First-principles data

Rb4Mg3H10 (space group #64), Rb vacancy, at (0, 0.24, 0.1), Wyckoff 8f, μi from equilibrium with the crystal's decomposition phases / r2SCAN with HSE06 band edges / formation energy with Fermi level at valence band top (charge +1) 0.80 eV / formation energy with Fermi level at valence band top (charge -1) 4.17 eV
27R-SiC, H at an interstitial site, in the growth regime where the defect forms most readily / r2SCAN with HSE06 band edges / formation energy with Fermi level at valence band top (charge +1) 1.31 eV / formation energy with Fermi level at valence band top (charge 0) 3.73 eV / formation energy with Fermi level at valence band top (charge -1) 4.96 eV
zinc-blende GeSi (space group #216), Ru dopant on a Si site, in the growth regime where the defect forms most readily / r2SCAN with HSE06 band edges (remark: further charges may be stable) / formation energy with Fermi level at valence band top (charge 0) 2.97 eV / formation energy with Fermi level at valence band top (charge -1) 3.93 eV / formation energy with Fermi level at valence band top (charge -2) 5.30 eV
spurrite (Ca5Si2O8(CO3)), As dopant on a Si site, Wyckoff position 4e (0.1, 0.25, 0.03), at the chemical potential limit most favorable to the defect / r2SCAN with HSE06 band edges (remark: further charges may be stable) / formation energy with Fermi level at valence band top (charge +1) -2.88 eV